Simulation summary

| Crystal | Space group | Theory | ΔH_mix relative to W₂SnS₅Te (Cm) and W₂SnSe₅Te (Cm) [meV/atom] |
|---|---|---|---|
| W₂SnSe₃S₂Te | Cm | r2SCAN+rVV10 | -3.788 |